Computed values

formula; symmetry; system; functional; remark; result
HfZrVN3; Imm2; -; PBE; -; "density of states within about 0.2 eV of the Fermi level 0.432 states/eV per atom; spin polarisation near the Fermi level 18.06 %; largest spin moment on one atom 1.088 μB"
Na2Ti2Sb2O; I4/mmm; +3.6% biaxial strain in the (110) plane, other dimensions held; PBE; -; "density of states within about 0.2 eV of the Fermi level 0.512 states/eV per atom; spin polarisation near the Fermi level -4.67 %; largest spin moment on one atom 0.224 μB; energy relative to the unstrained cell 15.67 meV/atom; mean in-plane stress, positive in tension 3.251 GPa"
GeBiGaTe4; R3m; -1% biaxial strain in the (0001) plane; LDA; -; density of states within about 0.2 eV of the Fermi level 0.296 states/eV per atom
ordered Ta0.2Nb0.8N; Amm2; -; rSCAN; -; density of states within about 0.2 eV of the Fermi level 0.081 states/eV per atom
W2Mo; P-3m1; -1.5% biaxial strain in the (0001) plane; revPBE; -; "density of states within about 0.2 eV of the Fermi level 0.490 states/eV per atom; mean Fermi velocity 8.084 10⁵ m/s"
HfAgTeSe; R3m; at 8 GPa; revTPSS; -; "density of states within about 0.2 eV of the Fermi level 0.509 states/eV per atom; mean Fermi velocity 4.948 10⁵ m/s"
PtSn2; I4/mmm; on the lattice of PtBi2; PBEsol; -; "density of states within about 0.2 eV of the Fermi level 0.550 states/eV per atom; mean Fermi velocity 7.653 10⁵ m/s"
VSnS4; C2/m; +2.4% uniaxial strain along [001]; PBE+D3(BJ); -; "density of states within about 0.2 eV of the Fermi level 0.463 states/eV per atom; spin polarisation near the Fermi level 50.24 %; largest spin moment on one atom 0.733 μB; energy relative to the unstrained cell 4.035 meV/atom; uniaxial stress, positive in tension 2.844 GPa"
MgSnO2; P-6m2; on the lattice of MgZnO2; PBE; -; "density of states within about 0.2 eV of the Fermi level 0.154 states/eV per atom; mean Fermi velocity 4.286 10⁵ m/s"
CaCu5-type LaNi5; -; at 4 GPa; LDA; -; "density of states within about 0.2 eV of the Fermi level 1.160 states/eV per atom; largest spin moment on one atom 0.000 μB"
β-Ti3Au; -; +1% biaxial strain in the (001) plane; PBEsol; -; "density of states within about 0.2 eV of the Fermi level 0.967 states/eV per atom; energy relative to the unstrained cell 2.653 meV/atom; mean in-plane stress, positive in tension 2.978 GPa"
Pb2SiC2; R3m; -; PBEsol; doubtful; density of states within about 0.2 eV of the Fermi level 0.308 states/eV per atom
antiperovskite Ni3ZnC; -; -; WC; -; density of states within about 0.2 eV of the Fermi level 0.831 states/eV per atom
CaSn; Cmcm; +2% uniaxial strain along [001]; PBE; -; "density of states within about 0.2 eV of the Fermi level 0.511 states/eV per atom; energy relative to the unstrained cell 2.002 meV/atom; uniaxial stress, positive in tension 1.116 GPa"
MoReSe4; -; sheet; PBEsol; -; density of states within about 0.2 eV of the Fermi level 0.472 states/eV per atom
ZnIn; C2/m; -; SCAN; -; density of states within about 0.2 eV of the Fermi level 0.302 states/eV per atom